Calculated properties

With HSE, we obtain for the (1 0 0) surface plane of FeIr2Ni8 in C2/m (12.3 Å thin film) a theoretical band gap of 0.0 eV. Calculations on ZrVMoGe2 in Pmc2_1 with HSE yield a volume of 16 Å³/atom. With HSE, we obtain for BaGa2B2O7 in Cmcm a theoretical widest gap near the Fermi level of 6.035 eV and a theoretical gap between filled and empty levels of 6.035 eV. Calculations on a Sn_Sc× center in ScCoCuSn in F-43m (calculated in a cell of 32 atoms) with r²SCAN (remark: doubtful: the cells may differ in a second way, such as a distortion that only some of them made, so their differences needn't come from the stated change) yield a density of states within about 0.4 eV of the Fermi level of 0.625 states/eV per atom.